Computed values

## amorphous indium gallium zinc oxide with an atomic ratio of In:Ga:Zn = 1:3:6, Ga atom (neighbours O at 1.82, 1.83 and 1.90 Å; H at 1.70 Å; nearest metal Zn at 3.08 Å; 1.7 Å from the defect) at an O vacancy holding one H (charge +1; as H on metal; the missing O was bonded to 1 Ga and 2 Zn; nearest metals Zn at 1.8 Å, Ga at 1.8 Å, Ga at 2.8 Å, Zn at 2.9 Å and Zn at 3.4 Å)
r2SCAN ΔSCF results
remark: not checked against measurements; a learned potential made the glass; without the cell's charged background, about 0.2 eV higher per unit of positive charge
E_B(Ga 2p) − ⟨E_B(Ga 2p, defect-free film)⟩: -0.14 eV

## near-interface Ga dangling bond backed by three N, SiO₂ on the polar faces of Al₀.₂₅Ga₀.₇₅N, 0.6 Å into the Al0.25Ga0.75N from interface 1, the metal face, (0001), of Al0.25Ga0.75N against SiO2, total charge 0, reaction: Ga• + H2 → Ga-H + H
HISS results
remark: one path at one site in one model; not checked against measurements
energy of the separated products relative to the separated reactants: 1.08 eV

## pristine Ge(100) in the p(2×2) buckled-dimer reconstruction after an uptake of 0.8 HCl nm⁻², recoil ejection of Cl from the surface, outermost Cl coordinated to 1 Ge of the surface, kicked straight out along the normal, lateral cell area 1.28 nm², 0 K
r2SCAN meta-GGA results
remark: Bader's method divides the host's own bonds unreliably
average Bader charge on the bonded Ge neighbours prior to recoil: 0.45 e

## GaF₃(011̄2) with a single extra GaF₃ formula unit, reaction Ga* + F* + SiI4(g) → GaI* + SiFI3(g) at the added Ga atom (originally bonded to 6 F), A = 2.01 nm² per surface cell
RPBE//r2SCAN+rVV10 results
remark: not checked against measurements
ΔE_uptake of the ligand: -1.02 eV

## Al(N(CH3)2)(acac) adsorbed on Al-terminated NiAl(100), acac: acetylacetonate
rev-vdW-DF2 results
shortest C–Al bond length between adsorbate and surface: 2.07 Å
shortest O–Al bond length between adsorbate and surface: 1.83 Å
r_max(Al–C), adsorbate-internal bonds: 2.48 Å
length of the longest C-C bond within the adsorbed species: 1.52 Å
intramolecular Al–O bond length of the adsorbed species: 1.83 Å
intramolecular C–O bond length of the adsorbed species: 1.61 Å

## interstitial H beneath the TiN(100) surface, H in its lowest-energy position at 2.15–4.3 Å depth, 1.4 atoms nm⁻²
BEEF-vdW on rescaled rev-vdW-DF2 geometries results
remark: the same calculation in rev-vdW-DF2 missed its lab check on pure metals
H solution energy relative to half a gas-phase H₂ molecule (negative if exothermic): 2.48 eV

## monoclinic HfO₂ (P2₁/c, no. 14), (Ta_Hf + C_O) complex, charge -2, spin 1/2, on the O site with 4 Hf at a mean 2.20 Å, about C1 symmetry, nucleus: Hf with 7 O at 2.05 to 2.27 Å, 3.4 Å from the atom with the most spin
PBEsol on HSE06 geometries results
Voronoi spin population of the atom: 0.015 electrons

## amorphous InGaZnO₄ slab bearing 6.9 OH per square nanometer of surface, band of the rock of CH2 bonded to C and Zn (mixed with the rock of CH3 bonded to C; one mode per cell) at the reacting site after the step O-H* + ZnEt2 → O-ZnEt* + C2H6, A_cell = 1.2 nm²
r2SCAN+rVV10 results
remark: one small patch, and a learned potential made the glass; noisy force constants; the product may have lower forms
band composition (share of the assigned motion): 74 %